DFT results

| crystal | space group | system | method | remark | result | experimental value |
|---|---|---|---|---|---|---|
| CsYCdSe3 | Cmcm | - | r²SCAN+rVV10 | - | vibrational Helmholtz energy A_vib at 50 K 20 meV atom⁻¹; vibrational Helmholtz energy A_vib at 100 K 13 meV atom⁻¹; vibrational Helmholtz energy A_vib at 200 K -15 meV atom⁻¹; vibrational Helmholtz energy A_vib at 298 K -54 meV atom⁻¹; vibrational Helmholtz energy A_vib at 600 K -219 meV atom⁻¹; vibrational Helmholtz energy A_vib at 1000 K -499 meV atom⁻¹ | - |
| Ag2CdSnSe3S | Cm | - | HSE06+SOC | - | n_i at 600 K 5.5e+15 cm⁻³; n_i at 900 K 1.7e+17 cm⁻³ | - |
| europium aluminum borate | C2, No. 5 | - | r2SCAN | - | total magnetic moment per atom 0.30 μB per atom | - |
| CdSnAsP | R3m, No. 160 | - | r²SCAN+rVV10 | may be too low, without LO-TO splitting | phonon cutoff frequency 346 cm^-1 | - |
| A-type lutetia | P-3m1, No. 164 | absolute temperature 300 K | r2SCAN | - | lattice thermal conductivity 4.9 W/(m K); lattice thermal conductivity κ_l in the absence of isotopic disorder 4.9 W/(m K); lattice thermal conductivity κ_L for 100 nm grains 3.8 W/(m K); phonon thermal diffusivity 1.8 mm²/s; volumetric specific heat at constant volume 2.65 MJ/(m³ K); mode-heat-capacity-weighted average anharmonic linewidth as a percentage of frequency 3.8 | Lu2O3 (bixbyite, Ia-3): thermal conductivity = 12.5 W/(m K) (303 K, undoped) |
| BaSrCa2Se4 | P2/m, No. 10 | absolute temperature 600 K | r²SCAN+rVV10 | - | lattice thermal conductivity κ_L in the a direction 2.5 W/(m K); lattice thermal conductivity along the b axis 2.8 W/(m K); c-axis phonon thermal conductivity k_ph 2.5 W/(m K) | - |
| CrO(PO4) | Pnma, No. 62 | - | r²SCAN+U | - | rms displacement of Cr along the a axis at 298 K 0.091 Å; rms vibrational amplitude of Cr in the b direction at 298 K 0.070 Å; r.m.s. amplitude of thermal vibration of Cr along the c-axis at T = 298 K 0.088 Å; rms displacement of P along the a axis at 298 K 0.094 Å; rms vibrational amplitude of P in the b direction at 298 K 0.063 Å; r.m.s. amplitude of thermal vibration of P along the c-axis at T = 298 K 0.077 Å | - |
| KCu2H3Se2O10 | C2/m, No. 12 | - | r2SCAN | has imaginary modes; without LO-TO splitting | top zone-centre optical mode 3553 cm^-1 | - |